indium(I) sulfide (In2S) (R-3m) / r2SCAN / formation enthalpy: -0.39 eV atom⁻¹
TiVMo2Se4Te4 (P3m1), (2+2) SL / rev-vdW-DF2 / formation enthalpy: -0.55 eV atom⁻¹
scheelite-type barium molybdate / MS2 (remark: doubtful: it includes the strain energy of another functional's geometry) / formation enthalpy: -2.56 eV atom⁻¹ [observed: formation enthalpy = -372.4 kcal/mol (298 K)]
Al3SbTe2 (I4/mmm) / SCAN (remark: doubtful: it includes the strain energy of another functional's geometry) / formation enthalpy: -0.15 eV atom⁻¹
BaSrAu2Si2 (P-6m2), (1+1) SL / WC / formation enthalpy: -0.64 eV atom⁻¹
Mn2FeAl (P4/mmm) / PBEsol / formation enthalpy: -0.08 eV atom⁻¹
HfTiV4Mo2N4 (Pmm2), (1+1) SL / r2SCAN / formation enthalpy: -0.90 eV atom⁻¹
SnSi2Ge2C (Pm), (1+1) SL / PBEsol / formation enthalpy: 0.34 eV atom⁻¹